V₄GdEu₃O₁₆ in C222, No. 21; r2SCAN; magnetic moment 0.5 μB/atom
Pa₂PbNa₂O₇ in Imm2, No. 44; r2SCAN shifted to the HSE06 gap + SOC; onset of direct absorption at 1 per μm 4.70 eV; calculated onset above band gap 0.53 eV; onset of direct absorption at 10 per μm 5.18 eV; direct absorption at 589 nm 0.00 per μm; efficiency of an ideal solar cell 0.5 μm thick by direct absorption 0.0 %
BiInBa₂As in P2₁/m, No. 11; r2SCAN+rVV10; magnetic moment 0.1 μB/atom
ZnGa11 in P6/mmm; r2SCAN; mean Bader charge (Zn) 0.10 e; mean Bader charge (Ga) -0.01 e
PdGeS in Pca2₁, No. 29; HSE06; calculated least direct gap 0.91 eV; calculated band gap with spin-orbit coupling 0.46 eV
ZnMg₂BN₃ in P6₃/mmc, No. 194; HSE06; calculated band gap 2.1 eV
SnTmRbI₆ in P312, No. 149; r2SCAN+rVV10; nearest neighbours (Tm–I) 2.99 Å; nearest neighbours (Sn–I) 3.16 Å; nearest neighbours (Rb–I) 3.57 Å
MnNiS₃ in R-3, No. 148; r2SCAN; plasma frequency 0.28 eV; rms Fermi velocity 1.38 ×10⁵ m/s; resistivity times mean free path 998 ×10⁻¹⁶ Ω m²; lowest plasma frequency 0.27 eV; highest plasma frequency 0.28 eV; resistivity times mean free path along best axis 985 ×10⁻¹⁶ Ω m²